DFT results

formula & space group & functional & wavelength (dip in reflectance) [nm] & reflectance (dip in reflectance) [%] \\
\hline
Ti$_{3}$TaMn$_{2}$ & #123 & r²SCAN & 510 & 51 \\